Simulation summary

Formula & Symmetry & Case & Method & Remark & Result \\
\hline
Ru(0001), with a full layer of H in fcc hollows & - & N atom (bonded to 2 C and Al) of intact adsorbed Al(NMe2)3, coverage 0.99 per nm² & r²SCAN on r²SCAN+rVV10 geometries & a bond of the surface opens; the hole is probably overscreened in this small cell & N Bader charge (core-hole state, incl. hole charge) -1.27 e; core-hole-induced increase in the adsorbate's Bader electron count (overestimates CT) 0.48 \\
α-quartz silicon dioxide & P3$_{2}$21 & Zr$_{\mathrm{Si}}$–Zr$_{\mathrm{Si}}$ pair, in its lowest form at each charge & HSE06 & the pair may not be bound; not checked against measurements & (+1/0) level relative to the valence band maximum 0.60 eV \\
amorphous In-Ga oxide (In:Ga = 2:1) & - & O atom (neighbours Ga at 1.88 Å (which has 5 O), In at 2.03 Å (4 O), In at 2.28 Å (6 O), In at 2.31 Å (6 O); 3.87 Å from the defect) at an O vacancy (charge +2; the missing O was bonded to 2 In and 1 Ga; nearest metals Ga at 2.0 Å, In at 2.0 Å, In at 2.5 Å, In at 3.4 Å and In at 3.4 Å) & r²SCAN with a full core hole & such values missed their lab check; a learned potential made the glass & E$_{onset}$(with defect) − E$_{onset}$(without defect) for the same atom's O K-edge absorption -0.41 eV; ΔE$_{centroid}$ (O K-edge XAS, relative to the same atom without the defect) -0.13 eV \\
aqueous oxidation of the Si-P bond of Si(OH)3-PH2 (a cluster model of phosphorus-doped silicon) by H2O2 & - & 3 further explicit waters, etchant at 1 mol/L, a second alternative to the lowest path found, multistep oxidation & r²SCAN-D4/SMD//B3LYP-D4 & this method missed its lab check & Gibbs energy of activation at 25 °C taken as the largest increase from the reactants or any preceding minimum 59.3 kJ mol⁻¹ \\
4H-silicon carbide & P6$_{3}$mc & Ti$_{\mathrm{Si}}$–Si$_{\mathrm{C}}$ pair, 4H polytype, charge +3, spin 1/2, on the quasi-cubic site of C and the quasi-cubic site of Si, about Cs symmetry, nucleus: Ti with 2 Si at 2.25 to 2.29 Å and 4 C at 2.33 to 2.63 Å, part of the defect and with the most spin & r²SCAN on HSE06 geometries & not checked against measurements; the ground state is unsure & e²qQ/h of ⁴⁷Ti -70.3 MHz \\
bare Si(100) p(2×2) surface with tilted dimers & - & O atom (bonded to Mo, and to Si of the surface; O-Mo 1.83 Å, O-surface Si 1.74 Å) of intact adsorbed MoO2Cl2, coverage 0.85 per nm² & r²SCAN ΔSCF on r²SCAN+rVV10 geometries & not checked against measurements; at best metastable, as a reacted form is lower & initial-state term of ΔE$_{B}$(O 1s) relative to O attached to Mo in MoO$_{2}$Cl$_{2}$ gas 0.23 eV \\
ruthenium monosilicide & Pm$\bar{3}$m & in biaxial tension in (111), equal strains in the plane, free along its normal & r2SCAN & past the first instability in r2SCAN & ε$_{⊥}$ at biaxial strain ε$_{∥}$ = 18% -7.7 %; ε$_{⊥}$ at biaxial strain ε$_{∥}$ = 20% -8.0 %; ε$_{⊥}$ at biaxial strain ε$_{∥}$ = 22% -8.3 %; ε$_{⊥}$ at biaxial strain ε$_{∥}$ = 24% -8.5 %; ε$_{⊥}$ at biaxial strain ε$_{∥}$ = 26% -8.7 % \\
bare Mo(110) & - & band of the rock of CH2 bonded to C and three Mo (one mode per cell) at the reacting site after the step Et* → CH2=CH2* + H* (earlier: Et is adsorbed alone), 1.1 nm² cell & rev-vdW-DF2 & not checked against measurements; the product may have lower forms & infrared intensity I$_{⊥}$ (per cell, field perpendicular to the surface plane) 0.1 km/mol \\
In at the Σ5 symmetric tilt grain boundary on the (210) plane with [001] tilt axis in fcc Ir & - & most stable site, one solute atom per 0.83 nm² & r2SCAN & - & d$_{min}$(In-Ir) at the In solute 2.85 Å; Bader charge on the In solute atom 1.00 e; In solute Voronoi volume 17.8 Å3 \\
gas-phase ligand exchange Rh(C2H4)2(acac) + GeH4 → RhH(C2H4)2 + GeH3OC(CH3)(CHC(CH3)(O)) & - & acac: acetylacetonate & ωB97X-D3(BJ) & - & bond length r(Rh–O) (reactant 1, reacting bond) 2.05 Å; MBO of the reacting Rh–O bond in reactant 1 0.72; Hirshfeld stockholder charge of the first reactant's rhodium atom 0.36 e; reacting Ge-H bond distance in reactant 2 1.53 Å; second-reactant Mayer bond order for the Ge–H bond that undergoes reaction 0.96; q(Ge) (Hirshfeld, second reactant) 0.24 e \\
freestanding ZrO$_{2}$ membrane with (101) faces and 6 cation layers, derived from the tetragonal P42/nmc polymorph & - & indexed on a 3.6 × 3.6 × 5.2 Å cell, bare, doped with 1 Zn for Zr and 1 O vacancy per 45 Å² cell, dopants in the outermost cation layer & r²SCAN on r²SCAN+rVV10 geometries & not checked against measurements; the doped film is only metastable & E$_{sol}$ (wurtzite ZnO consumed, monoclinic ZrO$_{2}$ released) 0.344 eV per Zn; E$_{vac}$ offset change vs. undoped film (dopant-side face − far face) 0.01 eV \\
transition state of the gas-phase reaction Hf(CH3)2Cp2 + SiCl(OSiH3)3 → Hf(CH3)2CpCl + Si(OSiH3)3(cyclo[CHCHCHCHCH]) & - & singlet path, step 1 of 2; second reactant: a molecular model of a chloride; surface modeled: silica & ωB97X-D3(BJ) & - & absolute value of the imaginary frequency 56 1/cm; Hirshfeld charge of the first reactant fragment 0.45 e \\
otherwise adsorbate-free β2(2×4) GaAs(001) & - & reaction Ga(C2H5)2* → GaC2H5* + H* + C2H4(g) (β-hydride elimination; the group's β H atom goes to a surface As atom that is two bonds from its site) at a threefold atom at the trench's edge and the dimer atom that it bears (Ga-H and As-Ga(C2H5)2), 2.55 nm² cell & r²SCAN+rVV10 & - & zero point energy correction to the activation barrier from the path's start -0.17 eV \\
bixbyite In2O3 & Ia-3 & W on In's site next to Zn on In's site, charge +2, on the In site with 6 O at 2.13 to 2.23 Å, atom: Zn with 4 O at 1.96 to 2.15 Å, part of the defect & PBEsol ΔSCF on r²SCAN geometries & such values missed their lab check, which had only other elements & Zn 2p XPS chemical shift vs. Zn on the In site (q = -1) 1.33 eV \\
reaction SiH3CH3* → CH3* + SiH3* on Si-terminated PtSi(011) (axes b < a < c) precovered with 4.4 PF3 per nm² & - & 1.58 nm² cell & rev-vdW-DF2 & not checked against measurements; the layer rearranges into a lower form than its reference; an adsorbed state may be short-lived; the search may have missed a lower arrangement of the layer & reaction energy at infinite separation of the adsorbed species -1.11 eV \\
monoclinic HfO2 & P21/c & Cd on Hf's site, charge 0 & r2SCAN & such values missed their lab check & initial-state O 1s core-level shift ΔE$_{B}$ with respect to the perfect crystal for the atom at 3.0 Å from the defect centre 2.78 eV; initial-state O 1s core-level binding-energy shift relative to the perfect crystal, averaged over 2 atoms 3.6 Å from the defect center -0.07 eV; initial-state O 1s core-level shift ΔE$_{B}$ with respect to the perfect crystal for the atom at 4.5 Å from the defect centre 3.03 eV \\